crystal, symmetry, case, theory, remark, result, expt.
ordered Ta1.5Nb1.5Pb, R32, +2.4% isotropic strain within the (0001) plane, GGA-PBEsol, -, "near-Fermi-level density of states (DOS, window half-width ≈ 0.2 eV) 0.953 states/eV per atom", -
Ga2NP, P-3m1, using the Al2NP cell parameters, LDA (VWN), -, "near-Fermi-level density of states (DOS, window half-width ≈ 0.2 eV) 0.293 states/eV per atom; avg. Fermi velocity vF 10.09 10⁵ m/s", -
B2 CoAl, Pm-3m, -, GGA-PBEsol, -, "near-Fermi-level density of states (DOS, window half-width ≈ 0.2 eV) 0.424 states/eV per atom; avg. Fermi velocity vF 3.221 10⁵ m/s; Voigt–Reuss–Hill shear modulus 118.8 GPa; Hill Young's modulus EH 296.1 GPa; C11 303.6 GPa; C12 139.5 GPa", Young's modulus = 294 GPa (B2)
WHfCAl, R3m, -, optB86b-vdW, -, "near-Fermi-level density of states (DOS, window half-width ≈ 0.2 eV) 0.456 states/eV per atom; avg. Fermi velocity vF 3.919 10⁵ m/s", -
SnBiF, P-6m2, -, GGA-PBEsol, -, "near-Fermi-level density of states (DOS, window half-width ≈ 0.2 eV) 0.495 states/eV per atom; avg. Fermi velocity vF 7.089 10⁵ m/s", -
Co2PtPd, Pmmm, "+1.5% biaxial strain in the (001) plane, other dimensions held", LDA, -, "near-Fermi-level density of states (DOS, window half-width ≈ 0.2 eV) 1.270 states/eV per atom; avg. Fermi velocity vF 2.907 10⁵ m/s; spin polarization ratio near the Fermi energy -69.39 %; maximum atom-resolved spin moment 1.813 Bohr magnetons", -
AuNiSn2, P-3m1, -, GGA-PBE, -, "near-Fermi-level density of states (DOS, window half-width ≈ 0.2 eV) 0.464 states/eV per atom; avg. Fermi velocity vF 7.198 10⁵ m/s", -
NaS, Pm-3m, P = 6 GPa, GGA-PBEsol, -, "near-Fermi-level density of states (DOS, window half-width ≈ 0.2 eV) 0.750 states/eV per atom; avg. Fermi velocity vF 5.839 10⁵ m/s", -
Zr2InS3, P-3m1, P = 1 GPa, GGA-PBE, -, "near-Fermi-level density of states (DOS, window half-width ≈ 0.2 eV) 0.469 states/eV per atom", -
PbSiGe6, Amm2, +1.6% uniaxial strain along [010], GGA-PBEsol, "doubtful: the k-mesh, or the interpolation on it, may be too coarse", "near-Fermi-level density of states (DOS, window half-width ≈ 0.2 eV) 0.083 states/eV per atom", -
Hf2ZrTiN4, Cmmm, sheared by +1.8% between the [001] and [010] axes, WC, -, "near-Fermi-level density of states (DOS, window half-width ≈ 0.2 eV) 0.353 states/eV per atom", -
Cr3NbN4, P4/mmm, -, r²SCAN+rVV10, -, "near-Fermi-level density of states (DOS, window half-width ≈ 0.2 eV) 0.243 states/eV per atom; spin polarization ratio near the Fermi energy -2.79 %; maximum atom-resolved spin moment 2.867 Bohr magnetons", -
ZrTa2NbN4, Cmmm, at 3 GPa, r²SCAN+rVV10, -, "near-Fermi-level density of states (DOS, window half-width ≈ 0.2 eV) 0.371 states/eV per atom", -
TiCrSe2, P-3m1, using the TiCrS2 cell parameters, GGA-PBEsol, -, "near-Fermi-level density of states (DOS, window half-width ≈ 0.2 eV) 0.764 states/eV per atom; avg. Fermi velocity vF 3.087 10⁵ m/s; spin polarization ratio near the Fermi energy -13.17 %; maximum atom-resolved spin moment 2.573 Bohr magnetons", -
AuZn2Ga2, Ccc2, "ε_biax = -1.5% in the (010) plane, all other strains zero", GGA-PBE, "doubtful: the k-mesh, or the interpolation on it, may be too coarse", "near-Fermi-level density of states (DOS, window half-width ≈ 0.2 eV) 0.293 states/eV per atom", -
hcp Zn, P6_3/mmc, -, GGA-PBEsol, -, "near-Fermi-level density of states (DOS, window half-width ≈ 0.2 eV) 0.182 states/eV per atom; avg. Fermi velocity vF 14.44 10⁵ m/s", -
TiTaAl2, P4/mmm, -, GGA-PBEsol, -, "near-Fermi-level density of states (DOS, window half-width ≈ 0.2 eV) 0.676 states/eV per atom", -
PtPb4, P4/nbm, P = 3 GPa, GGA-PBEsol, "doubtful: the k-mesh, or the interpolation on it, may be too coarse", "near-Fermi-level density of states (DOS, window half-width ≈ 0.2 eV) 0.479 states/eV per atom", -
Cr6CdGe, Pm-3, +1.6% isotropic strain within the (001) plane, GGA-PBEsol, -, "near-Fermi-level density of states (DOS, window half-width ≈ 0.2 eV) 0.705 states/eV per atom; elastic strain energy 7.533 meV/atom; mean in-plane stress σ∥ (positive = tensile) 6.122 GPa", -
Nb3N2, R-3m, using the Hf3N2 cell parameters, r²SCAN+rVV10, -, "near-Fermi-level density of states (DOS, window half-width ≈ 0.2 eV) 0.481 states/eV per atom", -
Au2Ag3In3, Pmm2, -4.5% [100] uniaxial strain, GGA-PBEsol, -, "near-Fermi-level density of states (DOS, window half-width ≈ 0.2 eV) 0.308 states/eV per atom; uniaxial stress (tension positive) -1.508 GPa", -
IrCu2Al3, Fmm2, -, LAK, -, "near-Fermi-level density of states (DOS, window half-width ≈ 0.2 eV) 0.341 states/eV per atom", -
Hf2WSiC4, P3m1, P = 6 GPa, GGA-PBE, -, "near-Fermi-level density of states (DOS, window half-width ≈ 0.2 eV) 0.410 states/eV per atom", -
Sr2RuNbO6, P4/mmm, -, GGA-PBE, -, "near-Fermi-level density of states (DOS, window half-width ≈ 0.2 eV) 0.246 states/eV per atom; maximum atom-resolved spin moment 0.880 Bohr magnetons", -